{"compound": "hydroxylated rutile SnO2(110), with 4.7 terminal OH and 4.7 bridging OH per nm²", "system": "reaction O-H* + O-GaMe2* → (O)2GaMe* + CH4 (later ligand exchange; following O-H* + GaMe3 → O-GaMe2* + CH4; the grafted Ga is bonded to one O and one OH of the surface), 1.29 nm² cell", "method": "rev-vdW-DF2//r2SCAN+rVV10", "remark": "not checked against measurements; sensitive to the slab's thickness", "reaction energy to the separated products at the best site found [eV]": 0.18}
{"compound": "*CH3C(CH)CC(CH)CH3 + *O → *CH3C(C)CC(CH)CH3 + *OH on Ru(10-11)", "method": "r2SCAN+rVV10//rev-vdW-DF2", "remark": "not checked against measurements", "ΔE of reaction with adsorbates at infinite separation [eV]": 0.26}
{"compound": "the reaction CHCHCHCHCHCH* → CHCHCHCHCHC* + H* on Co(0001)", "method": "optB88-vdW//rev-vdW-DF2", "remark": "not checked against measurements", "ΔE of reaction with adsorbates at infinite separation [eV]": -0.02}
{"compound": "Si(111) terminated with one H per outermost Si atom", "system": "etch step (*Si)GeHF2 → *SiH + GeF2(g) (GeF2 leaving), lateral cell area of 1.15 nm²", "method": "ωB97M-V//r2SCAN+rVV10", "remark": "not checked against measurements", "energy of reaction to the adsorbed products, desorption energy not included [eV]": 0.30}
{"compound": "loss of one I atom from adsorbed SiBr2I to the surface, forming SiBr2* and I*, on Si-terminated Mo3Si(110)", "method": "optB88-vdW//rev-vdW-DF2", "remark": "not checked against measurements", "ΔE of reaction with adsorbates at infinite separation [eV]": 0.04}
{"compound": "loss of one Cl atom from adsorbed SiCl2I to the surface, forming SiClI* and Cl*, on Si-terminated NbSi2(10-12)", "method": "r2SCAN+rVV10//rev-vdW-DF2", "remark": "not checked against measurements", "ΔE of reaction with adsorbates at infinite separation [eV]": -0.40}
{"compound": "Cu2O(100) with 5.6 bridging OH per nm² (a model of copper's native oxide)", "system": "reaction O-H* + Hf(NMe2)4 → O-Hf(NMe2)3* + HNMe2 (Hf(NMe2)4 = tetrakis(dimethylamido)hafnium) at a full inhibitor layer of bis(dimethylamino)dimethylsilane (bound by SiMe2(NMe2)2 + H* → SiC4H12N* + C2H7N; 1.4 per nm²), less one molecule per cell,, 1.43 nm² cell", "method": "optB88-vdW//r2SCAN+rVV10", "remark": "not checked against measurements", "E(adsorbed products) − E(separated reactants) [eV]": -2.33}
{"compound": "the reaction Ta(Cp)* → Ta(cyclo[CCHCHCHCH])* + H* on Si-terminated TaSi2(10-12)", "method": "r2SCAN+rVV10//rev-vdW-DF2", "remark": "this method puts whole depositions too far uphill", "ΔE of reaction with adsorbates at infinite separation [eV]": 0.19}